Computed values

- ilmenite-type NaNbO3(10-11) surface, thickness t = 8.9 Å: GGA-PBEsol VBM depth below vacuum 6.44 eV
- Al2 Ga1 N3, (010) film, t_film ≈ 14 Å, surface ∥ parent {110}_cubic, outermost Al → Sc: LDA VBM depth below vacuum 3.62 eV
- columbite TiO2(100) surface, thickness t = 4.5 Å: LDA VBM depth below vacuum 8.15 eV; vs measured: TiO2 (anatase, I41/amd): ionisation energy = 7.3 eV (valence band maximum relative to vacuum)
- 2H-SnS2, sheet, 1-layer-thick film: LDA+SOC VBM depth below vacuum 6.93 eV; vs measured: SnS2 (P-3m1): ionisation energy = 6.44 eV (single crystal, 300 K, slight surface contamination, possible band bending, XPS)
- PbSO3 (P21/m), (010) surface, 8.0 Å film: GGA-PBEsol VBM depth below vacuum 6.03 eV
- portlandite CaH2O2, sheet, 1-layer-thick film: r2SCAN+D3(BJ) VBM depth below vacuum 5.21 eV
- RbGaF4 (I-4m2), (100) surface, 3.7 Å film: GGA-PBE VBM depth below vacuum 7.61 eV
- ordered In0.4Ga0.6As0.8Sb0.2(010) surface (Cm, No. 8), thickness t = 8.4 Å: revTPSS VBM depth below vacuum 4.89 eV
- ordered In0.5Ga0.5N(010) surface (Cm, No. 8), thickness t = 15.1 Å: LDA VBM depth below vacuum 5.88 eV
- ordered CrCl1.5Br1.5, sheet: r²SCAN (remark: doubtful) VBM depth below vacuum 7.00 eV
- ordered H2Cd0.5Zn0.5O2 (P2/m, No. 10), sheet, 2L: LDA VBM depth below vacuum 4.23 eV
- In2TeS (Pmn21), (100) surface, 4.3 Å film: HSEsol VBM depth below vacuum 6.03 eV
- wurtzite GaAs(11-20) surface (P6_3mc, No. 186), thickness t = 4.0 Å: WC VBM depth below vacuum 5.47 eV; vs measured: GaAs (F-43m): ionisation energy = 5.56 eV
- N3 Sc2 Y1, (110) film, t_film ≈ 9 Å, surface ∥ parent {100}_cubic, outermost Y → In: r2SCAN+D3(BJ)-ATM VBM depth below vacuum 4.24 eV
- InAs, (10-10) film, about 8 Å thick, with P for the outermost As: GGA-PBE VBM depth below vacuum 5.28 eV
- 3R-MoSe2 (R3m), sheet, 1 layer: rev-vdW-DF2 VBM depth below vacuum 5.54 eV
- Ga1 S1, sheet: LDA VBM depth below vacuum 6.30 eV
- C4 K1 Y1(010) surface (C2/m, No. 12), thickness t = 9.7 Å: LDA VBM depth below vacuum 5.74 eV
- MgBeO2 (P3m1), (11-20) surface, 7.5 Å film: LDA VBM depth below vacuum 5.64 eV
- Ge1 Si2(11-20) surface (P3m1, No. 156), film thickness: 3.9 Å, termination: H: GGA-PBEsol VBM depth below vacuum 5.01 eV
- BiSI (Pnma), (010) surface, 4.2 Å film: r²SCAN VBM depth below vacuum 6.61 eV; vs measured: BiSI (Pnma): ionisation energy = 6.1 eV (approximate; BiOI contamination observed on sample surface)
- zinc-blende Si0.5Ge0.5(110) surface, film thickness: 7.9 Å, termination: H: PW91+SOC VBM depth below vacuum 4.61 eV
- Ge1 Te1, (11-20) film, ~13 Å thick, outermost Ge replaced by Sn: GGA-PBE VBM depth below vacuum 4.08 eV
- Ge1 Mg1 N2(11-20) surface (P3m1, No. 156), thickness t = 11.2 Å: SCAN VBM depth below vacuum 4.96 eV